crystal & space group & theory & result \\
\hline
Ra2AuInO4 & P4/mmm & PBEsol & volume 18.7 Å³/atom \\
rhombohedral IrRbF$_{6}$ & R-3m & HSEsol & net magnetic moment 0.25 μB/atom \\